DFT results

1. Al4N3P (space group Cm, No. 8): DFT (r2SCAN) isotropic aggregate V_P 9.646 km s⁻¹, S-wave velocity of the polycrystalline material 5.476 km s⁻¹, Debye temperature from elastic constants 779.7 K
2. SrAgZnAl2 (space group Imm2, No. 44): DFT (PBEsol) isotropic aggregate V_P 4.415 km s⁻¹, S-wave velocity of the polycrystalline material 2.333 km s⁻¹, Debye temperature from elastic constants 281.7 K
3. Sr2AgAu3Al6 (space group P-6m2, No. 187): hybrid DFT (HSE06) isotropic aggregate V_P 4.481 km s⁻¹, S-wave velocity of the polycrystalline material 2.568 km s⁻¹, Debye temperature from elastic constants 312.5 K
4. ordered YZn2Al1.5Ga0.5 (space group C222, No. 21): DFT (PBEsol) isotropic aggregate V_P 5.456 km s⁻¹, S-wave velocity of the polycrystalline material 3.193 km s⁻¹, Debye temperature from elastic constants 404.2 K